rev-vdW-DF2 predicts that the reaction SiH4* + F* → SiH3* + HF* on Si-terminated IrSi(011) (axes b < a < c) precovered with 5.1 F per nm² (periodic surface cell of 1.57 square nanometres) (remark: the barrier may be too high, as the path starts above the reactants' lowest state; DFT didn't follow the whole path) has a Si-H distance in the transition state (breaking bond) of 2.15 Å, a H-F distance in the transition state (forming bond) of 1.33 Å, a magnitude of the transition state's imaginary frequency (rigid slab) of 921 cm-1, a net Bader charge on the adsorbate in the transition state of 0.09 e and a zero-point correction to the forward barrier of -0.06 eV.
PBE0-D3(BJ)/SMD//B3LYP-D4 predicts that the nucleophilic cleavage by F⁻ of the Si–N bond in the Si(OH)₃-NHSiH₃ cluster model of Si3N4 in aqueous media (associative pathway, 2 additional explicit waters, etchant concentration 1 mol/L) (remark: this method missed its lab check; in ωB97M-V/SMD it lies below a neighboring minimum, so is no barrier from that side) has a Gibbs energy of the third transition state relative to the separated reactants (H transfer, 25 °C) of 48.3 kJ/mol and a Gibbs energy of the fourth transition state relative to the separated reactants (Si-N breaks, 25 °C) of 39.5 kJ/mol.
harmonic transition-state theory on RPBE//rev-vdW-DF2 predicts that the decomposition of surface-bound (CH₃)₂NNH₂ to surface-bound CH₃N(CH₂)NH₂ and H on Rh(111) with 3.0 coadsorbed CH₂CHCH₂ per nm² (periodic surface cell of 1.01 square nanometres) (remark: the barrier may be too high, as the path starts above the reactants' lowest state; the layer rearranges into a higher form than its reference, and a lower one may exist; any barrier to entering the layer is left out; may be too fast, as any rise to the separated fragments isn't counted) has a log10 of the reaction probability per collision from the gas (300 °C, if the layer doesn't block it) of -22.9.
r2SCAN meta-GGA gives the recoil ejection of HfF4 from the surface of rearranged form of amorphous HfO2 with F (kick along the outward normal to the group HfF4 as a whole with ligands that it shared with its neighbours, which has 2 Hf-O and 3 F-Hf bonds to the surface and whose Hf lies 1.90 Å below the highest atom, 1.19 nm² cell at 0 K) (remark: a learned potential made the glass) a mean length of its Hf-O bonds to the surface (before the kick) of 2.02 Å, a mean length of its F-Hf bonds to the surface (before the kick) of 2.08 Å, a mean Hf-F bond length within the group (before the kick) of 2.07 Å, a total Bader charge of the group (before the kick) of -0.20 e, a Bader charge of the kicked Hf (before the kick) of 2.71 e and a mean Bader charge of the Hf bonded to it (before the kick) of 2.67 e.
DD-r2SCAN + one-dimensional multiphonon theory with HSE06 coupling predicts that the complex formed by an In monovacancy and Sn incorporated on the In sublattice in bixbyite In₂O₃ (on In bonded to 6 O at 2.18 Å on average and In bonded to 6 O at 2.19 Å on average, magnetization 1 μB per cell at charge +1 and 0 μB per cell at charge 0) (remark: one charge is never the lowest (negative U); other routes probably dominate; such values missed their lab check badly, and real capture can be far faster) has a direct multiphonon capture cross-section at 300 K (electron capture at charge +1) of 3.4e-17 cm².
r2SCAN with half a core hole gives an O atom (neighbours Zn at 2.00 Å (which has 4 O), In at 2.04 Å (4 O), In at 2.08 Å (5 O)) in InGaZnO₄ (amorphous, low density, 5.24 g/cm³) (pristine, quenched model 8, 1 eV broadening, energies calibrated against the measured ZnO peak) (remark: not checked against measurements; a learned potential made the glass) a peak cross-section of the O K-edge absorption (1st of 4 peaks) of 0.84 Mb, a peak cross-section of the O K-edge absorption (2nd of 4 peaks) of 0.95 Mb, a peak cross-section of the O K-edge absorption (3rd of 4 peaks) of 0.72 Mb and a peak cross-section of the O K-edge absorption (4th of 4 peaks) of 0.57 Mb.
PBEsol on rescaled r2SCAN geometries predicts that a Cl interstitial defect in Ti (P6₃/mmc) (in 1 bar HCl + 1 bar H₂, provided no compound precipitates) (remark: not checked against measurements) has a log10 of the solubility in Cl atoms per host atom (100 °C) of -8.5, a log10 of the solubility in Cl atoms per host atom (400 °C) of -7.1 and a log10 of the solubility in Cl atoms per host atom (800 °C) of -6.4.
HSE06 hybrid DFT predicts that the complex formed by a substitutional Pt dopant and a substitutional Ga dopant in diamond cubic Si (charge 0, spin 1/2, about Cs symmetry, nucleus: Ga with 3 Si at 2.39 to 2.41 Å and 1 Pt at 2.50 Å, part of the defect, 2.5 Å from the atom with the most spin) (remark: the isotropic part lacks core polarization) has a principal ⁶⁹Ga hyperfine value (smallest in size) of -36.1 MHz, a principal ⁶⁹Ga hyperfine value (middle in size) of -43.9 MHz and a principal ⁶⁹Ga hyperfine value (largest in size) of -48.4 MHz.